{"formula": "bare Mo(110)", "case": "surface Mo atom (bonded to 10 Mo, and to F of the adsorbate; 0.1 Å above the adsorbate-free surface's top heavy atom; one of 3 alike) beside intact adsorbed HfF4, coverage 0.89 per nm²", "xc": "r2SCAN on r2SCAN+rVV10 geometries", "Bader charge of Mo (ground state) [e]": 0.24, "Bader charge of Mo (with the core hole, counting its charge) [e]": -0.19, "range of the initial-state Mo 3d5/2 shifts over the like atoms (highest less lowest) [eV]": 0.18}
{"formula": "amorphous InGaZnO4 quenched at 3 K/ps", "case": "O atom (bonded to 1 In, 1 Ga and 2 Zn; 3.73 Å from the defect) at an O vacancy holding two H (charge +2; as one H on metal and a hydroxyl; the missing O was bonded to 2 In and 1 Zn; nearest metals In at 2.1 Å, Zn at 2.1 Å, In at 2.2 Å, Ga at 2.9 Å and Zn at 3.4 Å)", "xc": "DFT-r2SCAN", "remark": "such values missed their lab check; a learned potential made the glass", "quadrupole coupling C_Q of ¹⁷O [MHz]": 3.32, "field-gradient asymmetry η": 0.77}
{"formula": "an isolated pair of neutral Zr and Pd atoms", "case": "lowest electronic state found, spin-unrestricted", "xc": "scalar-relativistic r2SCAN", "expectation value of S² (1.3 Å apart)": 2.01, "expectation value of S² (1.4 Å apart)": 2.01, "expectation value of S² (1.5 Å apart)": 2.01, "expectation value of S² (1.6 Å apart)": 2.01, "expectation value of S² (1.8 Å apart)": 2.02, "expectation value of S² (2 Å apart)": 2.02}
{"formula": "EtCOOH adsorbed on bare α-MoO3(010)", "case": "undissociated, 0.77 molecules/nm²", "xc": "r2SCAN+rVV10", "adsorption energy (negative if bound) [eV]": -0.56}
{"formula": "aluminum-doped Si3Ge (P-4m2) with [Al_Ge] = 1.5×10²¹ cm⁻³ (12.5% of that sublattice)", "case": "neutral dopants arranged periodically in an ordered alloy, fixed undoped r2SCAN cell, without spin-orbit interaction", "xc": "DFT-r2SCAN", "remark": "not checked against measurements", "Fermi level below the valence band edge [eV]": 0.394, "Fermi level below the conduction band edge [eV]": 0.900}
{"formula": "polar o-HfO2 with 6.25% of the cations replaced by Si", "case": "(001) film with εxx = εyy = -1% in the film plane, one Hf30Si2O64 SQS supercell, homogeneous reversal via space group Pbcm, O atoms traversing the cation planes", "xc": "r2SCAN+rVV10", "remark": "not checked against measurements", "switching barrier [meV per formula unit]": 184.4, "energy of the reversed state relative to the start, with the dopants left in place [meV per formula unit]": -1.0, "spontaneous polarization (half the charge switched along c) [μC/cm²]": 79.2}
{"formula": "CC(CF3)O adsorbed on Ir(111)", "xc": "optB88-vdW//rev-vdW-DF2", "remark": "the same calculation in rev-vdW-DF2 missed its lab check", "formation energy (against CH4(g), H2O(g), HF(g) and H2(g)) [eV]": 5.08}
{"formula": "initially bare MgO(100), after replacing 2.8 O per nm² by 2 F each", "case": "1.41 nm² slab cell", "xc": "r2SCAN+rVV10", "remark": "a rebuilt layer, which a real surface needn't reach", "shift of the vacuum level from the unmodified surface (against the potential deep in the slab) [eV]": 0.93}
{"formula": "aluminum(III) oxide", "sg": "R-3c", "case": "corundum structure, (0001)[-1100] shear, all other stress components relaxed", "xc": "DFT-r2SCAN", "shear modulus (at small strain) [GPa]": 151}
{"formula": "BH2OC(CH3)(CHC(CH3)(O)) adsorbed on Co(0001)", "xc": "detailed balance with unit sticking on r2SCAN+rVV10//rev-vdW-DF2", "remark": "the same calculation in rev-vdW-DF2 missed its lab check on binding energies", "log10 of the desorption rate constant in s⁻¹ (200 °C)": -1.8, "log10 of the desorption rate constant in s⁻¹ (300 °C)": 1.9, "log10 of the desorption rate constant in s⁻¹ (400 °C)": 4.4}
{"formula": "gaseous GaH(NEtMe)", "case": "name: (ethylmethylamido)hydridogallium", "xc": "binary-encounter-Bethe (BEB) theory on Hartree-Fock orbitals with an ωB97M-V threshold", "remark": "not checked against measurements", "total electron-impact ionization cross section at 50 eV [Å²]": 13.0, "total electron-impact ionization cross section at 70 eV [Å²]": 13.8, "total electron-impact ionization cross section at 100 eV [Å²]": 13.4, "total electron-impact ionization cross section at 200 eV [Å²]": 10.8, "total electron-impact ionization cross section at 500 eV [Å²]": 6.49, "total electron-impact ionization cross section at 1000 eV [Å²]": 4.02}
{"formula": "amorphous ternary oxide containing indium and gallium in a mole ratio of 1 to 5", "case": "H atom (neighbours Ga at 2.18 Å (which has 4 O); nearest O at 2.46 and 2.51 Å) with the most spin in its sphere at interstitial H (charge 0; as H on metal; nearest metals Ga at 2.2 Å, Ga at 2.9 Å, In at 3.1 Å, Ga at 3.3 Å and Ga at 3.3 Å)", "xc": "LAK on r2SCAN geometries", "remark": "a learned potential made the glass; the structure isn't a minimum in HSE06; this form is never the stable one in HSE06", "isotropic ¹H hyperfine coupling [MHz]": 1327, "principal ¹H hyperfine value (smallest in size) [MHz]": 1322, "principal ¹H hyperfine value (middle in size) [MHz]": 1325, "principal ¹H hyperfine value (largest in size) [MHz]": 1333}
{"formula": "gas-phase reaction of CuCl with SiH2Cl2 giving the oxidative-addition product CuH(SiHCl2)Cl", "xc": "transition-state theory with Eckart tunneling on r2SCAN-D4//ωB97X-D3(BJ)", "remark": "the same calculation in ωB97M-V missed its lab check on rates; part of the path wasn't followed, so the barrier may be higher; needs a change of spin, so may be far slower; may be far slower at low pressure; a path in another spin may be far faster", "log10 of the rate constant in cm³ molecule⁻¹ s⁻¹ (100 °C, triplet path, high-pressure limit)": -38.6, "log10 of the rate constant in cm³ molecule⁻¹ s⁻¹ (200 °C, triplet path, high-pressure limit)": -33.3, "log10 of the rate constant in cm³ molecule⁻¹ s⁻¹ (300 °C, triplet path, high-pressure limit)": -29.7, "log10 of the rate constant in cm³ molecule⁻¹ s⁻¹ (400 °C, triplet path, high-pressure limit)": -27.3}
{"formula": "the aqueous equilibrium [CoF5(H2O)]²⁻ ⇌ [CoF5(OH)]³⁻ + H⁺", "xc": "ωB97M-V/SMD//B3LYP-D4 with 12 explicit outer waters", "remark": "this method missed its lab check; the method's mean absolute error on like measurements is 1.6 log units; a species may have a lower form", "pKa at 25 °C": 10.5, "standard Gibbs energy of reaction at 25 °C [kJ/mol]": 59.9}
{"formula": "rearranged form of bare β-Si3N4(0001), after replacing 1.3 N per nm² by 3 F each", "case": "reaction N(surface) + 3 HF(g) → 3 F(surface) + NH3(g), 1.50 nm² cell", "xc": "RPBE//r2SCAN+rVV10", "remark": "not checked against measurements; a rebuilt layer, which a real surface needn't reach; its edge-sharing tetrahedra may be unusually reactive", "mean reaction energy (from zero up to this coverage) [eV]": -7.70, "mean reaction energy (from 0.7 per nm² up to this coverage) [eV]": -8.37}
{"formula": "a-SiO2 surface with OH coverage of 4.1 nm⁻²", "case": "etch step (*O)2SiCl2 + HF(g) → (*O)SiCl2F + *OH (HF breaking the Si-O back bond; once the site has reacted with 1 HCl), 1.45 nm² slab cell, reaction at the Si with starting bonds of 1.60 and 1.61 Å to O and 2.02 and 2.04 Å to Cl, of which the 1.61 Å one is cleaved", "xc": "HSE06-D3(BJ)//r2SCAN+rVV10", "remark": "r2SCAN+rVV10 missed its lab check on barriers; one patch of a glass that a learned potential made; one site of one small amorphous model; the surface is metastable, as it has a lower form", "activation barrier (from the adsorbed state) [eV]": 1.52, "transition-state energy (relative to the separated reactants) [eV]": 0.90, "reverse barrier [eV]": 1.50}
{"formula": "adsorbate-free Ag(111) surface", "case": "ordered monolayer of the carboxylic acid C5H10O2 (R-COOH → RCOO* + ½ H2, R = butyl), molecular coverage 4.63 nm⁻², 1 per periodic cell", "xc": "rev-vdW-DF2", "number of gauche bonds in the tails [per cell]": 0, "mean number of bonds to the surface [per molecule]": 3, "mean bond length from the molecule's O to the surface's Ag [Å]": 2.35}
{"formula": "polar o-Hf0.5Zr0.5O2 with 6.25% of the cations replaced by Ba and 3.12% of the O sites left vacant as compensation", "case": "relaxed lattice parameters and positions (zero stress), one Hf15Zr15Ba2O62 SQS, no configurational averaging", "xc": "r2SCAN+rVV10", "remark": "not checked against measurements", "mean optical permittivity": 4.83}
{"formula": "unimolecular gas-phase decomposition of NbCl5(AsH3) to NbCl5 + AsH3", "xc": "PBE0-D3(BJ)//ωB97X-D3(BJ)", "remark": "not checked against measurements", "bond dissociation energy at 0 K [eV]": 0.47}
{"formula": "FE Hf0.5Zr0.5O2(111) (Pca2_1) between (111)-oriented rhodium plates with no voltage across them", "case": "6-cation-plane slab with ordered cations, fcc Rh epitaxially strained to the slab, atomically abrupt contacts, no domain walls, zero of polarization at cubic fluorite", "xc": "HSE06 band edges on the r2SCAN+rVV10 line-up", "remark": "this method missed its lab check", "electron barrier (interface that the polarization points away from) [eV]": 2.48, "electron barrier (interface that the polarization points toward) [eV]": 2.58, "hole barrier (interface that the polarization points away from) [eV]": 3.27, "hole barrier (interface that the polarization points toward) [eV]": 3.17}
{"formula": "a free-standing (111) film of 5 cation layers cut from monoclinic (P21/c) ZrO2", "case": "with 1 HCl taken up on each face per 49 Å² cell", "xc": "one-shot HSE06 on r2SCAN+rVV10 orbitals and geometries", "remark": "not checked against measurements", "surface energy (mean of both faces, relative to the crystal and free HCl at 0 K) [J/m2]": 0.7, "energy relative to the bulk monoclinic (P21/c) phase and free HCl at 0 K [meV per cation]": 209.7, "energy change from the bare film (per HCl taken up, negative if favorable) [eV]": -1.735}
{"formula": "Cl-doped amorphous In-Zn-O (one Cl_O, In:Zn = 1:2)", "case": "site-averaged", "xc": "DFT-r2SCAN", "remark": "a learned potential made the glass; not checked against measurements; the sites that gave a value needn't be typical", "reaction energy of filling the O vacancy (negative if favourable) (from ½Cl2, charge 0 when empty and +1 when filled, Fermi level at the conduction band minimum) [eV]": -2.18, "reaction energy of filling the O vacancy (negative if favourable) (from ½Cl2, charge +2 when empty and +1 when filled, Fermi level at the conduction band minimum) [eV]": -1.74}
{"formula": "Ru(0001) (clean surface)", "case": "HfCl4 adsorbed on a full inhibitor layer of 1,2,4-triazole (bound by triazole → C2H3N3*; 3.8 per nm²), in-plane cell area 1.57 nm²", "xc": "rev-vdW-DF2//r2SCAN+rVV10", "remark": "not checked against measurements", "molecular adsorption energy (negative if bound) [eV]": -2.16}
{"formula": "hydroxylated (-111) surface of monoclinic HfO2 with 2.3 terminal and 2.3 bridging OH groups per nm²", "case": "surface O atom (bonded to W of the adsorbate; accepting an H bond from O; 1.0 Å above the adsorbate-free surface's top heavy atom) beside the adsorbed product of the step O-H* + WF6 → O-WF5* + HF, adsorption density 0.76 nm⁻²", "xc": "PBEsol ΔSCF on r2SCAN+rVV10 geometries", "remark": "its lab check passed, but had no case like this; the product may have lower forms", "core-level O 1s binding energy (from the vacuum level of the adsorbate-free surface, calibrated to one measured line) [eV]": 536.39, "core-level O 1s binding-energy shift (relative to the substrate's own line) [eV]": 1.04}
{"formula": "gas-phase dissociation CF3CH=CHF⁺ → CHFCHCF2⁺ + F", "case": "parent molecule: (E)-1,3,3,3-tetrafluoropropene", "xc": "ωB97M-V//ωB97X-D3(BJ)", "remark": "not checked against measurements", "dissociation energy at 0 K [eV]": 1.80}
{"formula": "Si(100)-(2×1) surface with every surface dimer terminated by one F per atom", "case": "etch step (*Si)GeF3 + F(g) → *Si• + GeF4(g) (F• breaking the last Ge-Si back bond, from the Ge side; once the site has reacted with 2 F2; Ge in place of the reacting Si atom), 1.18 nm² slab cell", "xc": "r2SCAN+rVV10", "remark": "this method missed its lab check on barriers; no saddle was found; semilocal DFT tends to lower or remove radicals' barriers", "activation barrier (from the start of the path) [eV]": 0.00}
{"formula": "gas-phase conversion of TaF5 to Ta(CH3O)F4 via protonolysis by CH3OH with release of HF", "xc": "transition-state theory with Eckart tunneling on PW6B95-D3(BJ)//ωB97X-D3(BJ)", "remark": "the same calculation in ωB97M-V missed its lab check on rates; overstated, as the saddle lies below the reactants", "log10 of the rate constant in cm³ molecule⁻¹ s⁻¹ (100 °C, high-pressure limit)": -13.5, "log10 of the rate constant in cm³ molecule⁻¹ s⁻¹ (200 °C, high-pressure limit)": -13.6, "log10 of the rate constant in cm³ molecule⁻¹ s⁻¹ (300 °C, high-pressure limit)": -13.6, "log10 of the rate constant in cm³ molecule⁻¹ s⁻¹ (400 °C, high-pressure limit)": -13.6}
{"formula": "Si dangling bond (two O neighbors and one Si neighbor) near the interface between SiO2 and Si0.75Ge0.25(110) pseudomorphically strained to Si", "case": "1.4 Å into the amorphous SiO2 from interface 1, total charge +1, reaction: Si-H + H in a bond of the channel → bare Si + H2", "xc": "DFT-HSE06", "remark": "one path at one site in one model; this method missed its lab check", "forward barrier [eV]": 1.43, "reverse barrier [eV]": 1.21, "reaction energy (final less initial state) [eV]": 0.21}
{"formula": "a-Ta2O5 with a surface OH coverage of 4.7 per nm²", "case": "reaction O-H* + MoO2Cl2 → O-MoO2Cl* + HCl at a full inhibitor layer of butanethiol (bound by BuSH + OH* → C4H9S* + H2O; 3.1 per nm²), less one molecule per cell,, in-plane cell area 1.27 nm²", "xc": "optB88-vdW//r2SCAN+rVV10", "remark": "not checked against measurements; an unconfirmed saddle; one patch of a glass that a learned potential made; the slab has a lower form", "transition-state energy (relative to the separated reactants) [eV]": -0.46, "activation barrier (from the adsorbed state) [eV]": 0.53, "shift of the transition-state energy by the inhibitor (inhibited less uninhibited surface, each at its best site) [eV]": 0.79}
{"formula": "gaseous Mo(acac)", "case": "name: (acetylacetonato)molybdenum", "xc": "ωB97M-V//ωB97X-D3(BJ)", "remark": "a ground state's spin is unsure", "Mo 5s share of the orbital emptied by vertical ionization [%]": 48, "Mo 4d share of the orbital emptied by vertical ionization [%]": 29, "O 2p share of the orbital emptied by vertical ionization [%]": 8, "share of the orbital emptied by vertical ionization that lies outside the free atoms' occupied shells [%]": 11, "root-mean-square radius of the orbital emptied by vertical ionization [Å]": 1.9}
{"formula": "bare Cu(111)", "case": "reaction Hf(NMe2)4 → C8H23HfN4* + H* (by C-H scission; Hf(NMe2)4 = tetrakis(dimethylamido)hafnium) at a full inhibitor layer of (dimethylamino)dimethyl(octyl)silane (bound by SiMe2(nOct)(NMe2) → SiC12H28N* + ½ H2; 1.3 per nm²), less one molecule per cell,, 1.48 nm² cell, gas at 10 Pa", "xc": "transition-state theory on r2SCAN+rVV10", "remark": "not checked against measurements; with estimated vibrations", "Arrhenius activation energy of the reaction from the adsorbed state (250 °C) [eV]": 0.96, "log10 of the prefactor of the reaction from the adsorbed state in s⁻¹ (250 °C)": 13.1, "log10 of the rate constant of the reaction from the adsorbed state in s⁻¹ (250 °C)": 3.8, "log10 of the reverse rate constant in s⁻¹ (250 °C)": 6.2, "log10 of the reaction probability per collision (250 °C)": -4.3}
{"formula": "argon–cadmium neutral-atom pair in isolation", "case": "lowest-energy electronic solution found, head-on encounter, energy as ECM", "xc": "scalar-relativistic r2SCAN", "remark": "not checked against measurements", "distance of closest approach (at 1000 eV) [Å]": 0.583, "distance of closest approach (at 3000 eV) [Å]": 0.3948}